Computed values

HSE06 run on ordered GeSe0.25S0.75 (P-1), Pt_Ge defect, ordered alloy, Wyckoff position 2i with 2 S and 1 Se neighbors at an average distance of 2.48 Å finished: distance between Pt and its nearest neighbor S in the +1 charge state = 2.37 Å, off-center distance of the Pt dopant, charge state +1 = 0.85 Å, distance between Pt and its nearest neighbor S in the 0 charge state = 2.31 Å, off-center distance of the Pt dopant, charge state 0 = 1.49 Å, distance between Pt and its nearest neighbor S in the -2 charge state = 2.33 Å, off-center distance of the Pt dopant, charge state -2 = 1.00 Å
DD-RSH-CAM run on B1 lead sulfide, Pt_i defect finished: distance between Pt and its nearest neighbor S in the 0 charge state = 2.29 Å